DFT results

[DD-RSH-CAM with spin-orbit coupling] palmierite-type strontium orthovanadate: calculated DD-RSH-CAM minimum direct gap minus fundamental gap = 0.23 eV
[DD-RSH-CAM with spin-orbit coupling] LiCu2TaSe4 (P-42m): calculated DD-RSH-CAM minimum direct gap minus fundamental gap = 0.49 eV
[DD-RSH-CAM with spin-orbit coupling] orthorhombic SrAg2SiS4 (I222): calculated DD-RSH-CAM minimum direct gap minus fundamental gap = 0.44 eV
[DD-RSH-CAM with spin-orbit coupling] tetragonal ScNbNi2Sn2 (I-42d): calculated DD-RSH-CAM minimum direct gap minus fundamental gap = 0.00 eV
[DD-RSH-CAM with spin-orbit coupling] tetragonal Rb2NaSbSe4 (I-42m): calculated DD-RSH-CAM minimum direct gap minus fundamental gap = 0.00 eV
[DD-RSH-CAM with spin-orbit coupling] Pb2MgTeO6 (Fm-3m): calculated DD-RSH-CAM minimum direct gap minus fundamental gap = 0.00 eV
[DD-RSH-CAM with spin-orbit coupling] trigonal BaMgO2 (P3121): calculated DD-RSH-CAM minimum direct gap minus fundamental gap = 0.11 eV
[DD-RSH-CAM with spin-orbit coupling] orthorhombic SrPbGeO4 (P212121): calculated DD-RSH-CAM minimum direct gap minus fundamental gap = 0.02 eV
[DD-RSH-CAM with spin-orbit coupling] MgSnAsP (I212121): calculated DD-RSH-CAM minimum direct gap minus fundamental gap = 0.00 eV
[DD-RSH-CAM with spin-orbit coupling] rhombohedral BiAlO3 (R3c): calculated DD-RSH-CAM minimum direct gap minus fundamental gap = 0.00 eV
[DD-RSH-CAM with spin-orbit coupling] calcite-type indium(III) borate: calculated DD-RSH-CAM minimum direct gap minus fundamental gap = 0.52 eV
[DD-RSH-CAM with spin-orbit coupling] tetragonal Cd2SnS4 (I-42m): calculated DD-RSH-CAM minimum direct gap minus fundamental gap = 0.00 eV
[DD-RSH-CAM with spin-orbit coupling] cubic In3AlSb4 (P-43m): calculated DD-RSH-CAM minimum direct gap minus fundamental gap = 0.00 eV
[DD-RSH-CAM with spin-orbit coupling] triclinic Na4BaTi2Si10B2O30 (P-1): calculated DD-RSH-CAM minimum direct gap minus fundamental gap = 0.00 eV
[DD-RSH-CAM with spin-orbit coupling] FeSi-type RuSi (P213): calculated DD-RSH-CAM minimum direct gap minus fundamental gap = 0.10 eV
[DD-RSH-CAM with spin-orbit coupling] monoclinic Ag2CdSnSeS3 (Cm): calculated DD-RSH-CAM minimum direct gap minus fundamental gap = 0.00 eV
[DD-RSH-CAM] rhombohedral CaMgS2 (R-3m): calculated DD-RSH-CAM minimum direct gap minus fundamental gap = 0.84 eV
[DD-RSH-CAM with spin-orbit coupling] monoclinic Ga2Se5 (C2/m): calculated DD-RSH-CAM minimum direct gap minus fundamental gap = 0.36 eV
[DD-RSH-CAM with spin-orbit coupling] orthorhombic Zr2TiO6 (Pbcn): calculated DD-RSH-CAM minimum direct gap minus fundamental gap = 0.14 eV
[DD-RSH-CAM with spin-orbit coupling] tetragonal CuGa2AsS2 (I-4m2): calculated DD-RSH-CAM minimum direct gap minus fundamental gap = 0.00 eV
[DD-RSH-CAM with spin-orbit coupling] monoclinic GaSiO3 (C2/c): calculated DD-RSH-CAM minimum direct gap minus fundamental gap = 0.16 eV
[DD-RSH-CAM with spin-orbit coupling] monoclinic La2ScGaO6 (P21/c): calculated DD-RSH-CAM minimum direct gap minus fundamental gap = 0.08 eV
[DD-RSH-CAM with spin-orbit coupling] tetragonal BeCdSn2P4 (I-4): calculated DD-RSH-CAM minimum direct gap minus fundamental gap = 0.00 eV
[DD-RSH-CAM with spin-orbit coupling] CaZn4O5 (P3m1): calculated DD-RSH-CAM minimum direct gap minus fundamental gap = 0.00 eV
[DD-RSH-CAM with spin-orbit coupling] In4Sb2S9 (P21/m): calculated DD-RSH-CAM minimum direct gap minus fundamental gap = 0.08 eV
[DD-RSH-CAM with spin-orbit coupling] tetragonal Ag2BeSiSe4 (I-4): calculated DD-RSH-CAM minimum direct gap minus fundamental gap = 0.01 eV
[DD-RSH-CAM with spin-orbit coupling] monoclinic Cd2Si2AsP3 (C2): calculated DD-RSH-CAM minimum direct gap minus fundamental gap = 0.00 eV
[DD-RSH-CAM with spin-orbit coupling] kesterite copper magnesium tin selenide: calculated DD-RSH-CAM minimum direct gap minus fundamental gap = 0.00 eV
[DD-RSH-CAM with spin-orbit coupling] trechmannite (AgAsS2): calculated DD-RSH-CAM minimum direct gap minus fundamental gap = 0.22 eV
[DD-RSH-CAM with spin-orbit coupling] rhombohedral CdInPS (R3m): calculated DD-RSH-CAM minimum direct gap minus fundamental gap = 0.00 eV
[DD-RSH-CAM with spin-orbit coupling] cubic hafnium oxysulfide (P213): calculated DD-RSH-CAM minimum direct gap minus fundamental gap = 0.80 eV
[DD-RSH-CAM with spin-orbit coupling] NaInO2 (R-3m): calculated DD-RSH-CAM minimum direct gap minus fundamental gap = 0.09 eV